{"compound": "wurtzite AlN", "system": "diffusion of N-site C via N vacancies, path: the lowest for long-range travel within one plane, charge +2", "method": "HSE06 hybrid DFT", "remark": "a rival form or path lies close; not checked against measurements", "volume of migration, defined as +∂Em/∂p [Å³]": 1.5, "dE_m/dε for in-plane biaxial strain, (001) plane (ε > 0 in tension) [meV/%]": -32, "min. dE_m/dε over orientations (uniaxial stress ∥ [100], tensile ε > 0) [meV/%]": -31, "max. dE_m/dε over orientations (uniaxial stress ∥ [100], tensile ε > 0) [meV/%]": 13}
{"compound": "product adduct of the vapor-phase abstraction step ReCl5 + H → ReCl4 + HCl", "system": "S = 3/2", "method": "ωB97X-D3(BJ)", "molar entropy at 298 K and 1 bar referenced to the isolated reactants [J/(mol K)]": -66.9, "Σq_Hirshfeld (atoms of reactant 1) [e]": -0.16, "α minus β electron population on the first reactant's atoms": 3.00}
{"compound": "gaseous Mo(cod)(CO)⁺", "system": "doublet, cation of: carbonyl(1,5-cyclooctadiene)molybdenum", "method": "ωB97X-D3(BJ)", "net Hirshfeld charge on the Mo atom [e]": 0.71, "Hirshfeld charge on the 1,5-cyclooctadiene ligand [e]": 0.30, "q_Hirshfeld(CO) [e]": 0.00, "Hirshfeld ρs(Mo)": 0.95, "Hirshfeld spin population on the 1,5-cyclooctadiene ligand": 0.05, "carbonyl ligand Hirshfeld spin population": 0.00}
{"compound": "gaseous SiBr2", "system": "name: dibromosilylene", "method": "ωB97M-V//ωB97X-D3(BJ)", "remark": "not checked against measurements", "VEA [eV]": 1.07, "adiabatic electron affinity (AEA) [eV]": 1.35, "first VDE of the corresponding monoanion [eV]": 1.55}